First-principles data

r2SCAN meta-GGA gives Ga5P3As2 (space group Imm2) a v_L (polycrystal) of 5.768 km s⁻¹, a transverse acoustic velocity v_T in polycrystalline form of 3.412 km s⁻¹ and a Debye temperature derived from elastic moduli of 406.7 K.